{"compound": "tetragonal RhCo2", "space_group": "P4/nmm", "method": "DFT-PBEsol", "remark": "without LO-TO splitting", "highest zone-center phonon [cm⁻¹]": 263}
{"compound": "hexagonal Hf2CSb", "space_group": "P63/mmc", "method": "DFT-PBEsol", "remark": "without LO-TO splitting", "highest zone-center phonon [cm⁻¹]": 581}